Computed values

crystal	space group	case	functional	remark	E_surf [J/m2]
TmSeO3Cl(010) surface	Pnma	6.9 Å slab	TM	doubtful: it includes the strain energy of another functional's geometry	0.49
InZnZr2(100) surface	I4/mmm	10.8 Å slab	BEEF-vdW	doubtful: it includes the strain energy of another functional's geometry	1.44
PdFeSb4(001) surface	P21/c	9.6 Å slab	GGA-PBEsol	-	0.53
SnGa2ZnSr(100) surface	Imm2	6.7 Å slab	PET-OMat-S (machine-learned potential)	-	0.50
SnSrS2(100) surface	Pmn21	10.4 Å slab	SevenNet-l3i5 (machine-learned potential)	-	0.53
Ta3W2Mo	P2/m	(100) surface, 8.4 Å film	GGA-PBEsol	-	3.50
Sn3Cu2Au(11-20) surface	R-3	3.6 Å slab	r²SCAN	-	0.64
AlMoSb(100) surface	I4mm	5.2 Å slab	SevenNet-0 (machine-learned potential)	-	0.89
WCo	R-3m	(11-20) surface, 8.0 Å film	GGA-PBEsol	-	2.83
Cu2CaS2(11-20) surface	P-3m1	7.7 Å slab	DFT-LDA	doubtful: it includes the strain energy of another functional's geometry	0.75
Cu2Ta(11-20) surface	P6/mmm	6.3 Å slab	r²SCAN	-	2.42
MoNbO4(100) surface	I-4m2	7.9 Å slab	HSE12s+SOC	doubtful: it includes the strain energy of another functional's geometry	1.27
AlCuPt(110) surface	F-43m	4.1 Å slab	GGA-PBEsol	-	1.37
IrRu5Nb4(100) surface	P-1	8.9 Å slab	r²SCAN	-	2.46
YWN3	Pmc21	(010) surface, 11.8 Å film	r²SCAN	-	1.06
HfCdF6(001) surface	Fm-3m	8.4 Å slab	r²SCAN	-	0.32
Zr2Ta2MoC5	Imm2	(010) surface, 6.8 Å film	PET-OMat-S (machine-learned potential)	-	1.28
Cr5V4(110) surface	I4/mmm	12.2 Å slab	DFT-LDA	doubtful: it includes the strain energy of another functional's geometry	3.29
Ni3Pt(10-10) surface	R-3m	4.5 Å slab	PET-OMat-S (machine-learned potential)	-	2.04
BiHgBaNa(110) surface	F-43m	14.1 Å slab	GGA-PBEsol	-	0.42
Ba4SnP	P4/mmm	(101) surface, 18.2 Å film	r²SCAN	-	0.35
MgSc3In	Cmcm	(001) surface, 9.3 Å film	PET-MAD-S 1.6 (machine-learned potential)	-	1.18
PdRh3(110) surface	P4/mmm	3.8 Å slab	PET-OMat-S (machine-learned potential)	-	2.14
Ga2Pd2ScLa(10-10) surface	P-3m1	7.7 Å slab	GGA-PBEsol	-	1.44
Ag2SrTe2(100) surface	I4/mmm	8.4 Å slab	r²SCAN	-	0.57
SnPtO4	Cmmm	(100) surface, 16.3 Å film	r²SCAN	-	1.76
TiNb2Mo4Al	R-3m	(10-10) surface, 6.5 Å film	HSE	doubtful: it includes the strain energy of another functional's geometry	2.75
SnPt2Y(10-10) surface	P63/mmc	7.8 Å slab	GGA-PBEsol	-	1.78
Mo2V(010) surface	Cmcm	13.0 Å slab	vdW-DF2	-	2.45
NbZrN(110) surface	P4/nmm	9.3 Å slab	r²SCAN+rVV10	-	2.13
Sn2MgNa6(010) surface	C2/m	10.9 Å slab	SOGGA	doubtful: it includes the strain energy of another functional's geometry	0.38
Ca2Au2Al	C2/c	(100) surface, 14.8 Å film	PET-OMat-S (machine-learned potential)	-	0.59